Simulation summary

[HSE06 with spin–orbit coupling] barium hafnium sulfide (Ba5Hf4S13) (I4/mmm, tetragonal), electrons: peak thermoelectric power factor per relaxation time at 900 K for a thermopower magnitude of 100 μV/K or more = 19 ×10¹⁰ W/(m K² s)